Formula & Symmetry & System & Method & Remark & Result \\
\hline
Rh2O3(II)-type gallium sesquioxide(100) surface & - & 3.7 Å thick layer & vdW-DF-cx & doubtful: it includes the strain energy of another functional's geometry & surface energy σ 1.65 J m-2 \\
ordered Mg$_{0.5}$Hg$_{0.25}$Zn$_{0.25}$S(100) surface & I$\bar{4}$2m, No. 121 & 8.5 Å thick layer & r2SCAN & - & EA 4.17 eV \\
Zr$_6$FeSb$_2$ & P$\bar{6}$2m, No. 189 & Zr-site Ti (13-fold site), dopant: Ti, 2.78% & r2SCAN & - & density of states within about 0.4 eV of the Fermi energy 0.912 states/eV per atom \\
TaV2Ga & P4/mmm & - & HSE06 & - & compression modulus 189 GPa \\
Hf$_4$Zr$_3$N$_8$ & C2/m, No. 12 & - & r2SCAN & - & density of states within about 0.4 eV of the Fermi energy 0.196 states/eV per atom \\
Sr$_2$Au$_4$ZnSi$_3$ & C222, No. 21 & - & SOGGA11 & - & density of states within about 0.4 eV of the Fermi energy 0.391 states/eV per atom \\
KNaPH & P3m1, No. 156 & K-site Ba, 1 out of 18 & HSE06 & - & theoretical largest gap near E$_F$ 1.592 eV; largest local magnetic moment (spin contribution) 0.005 Bohr magnetons \\
copper trifluoride (CuF$_3$) & C2/m, No. 12 & 2D sheet, 1L & HSE06+D3 & - & cleavage energy E$_{cl}$ 0.16 J m-2 \\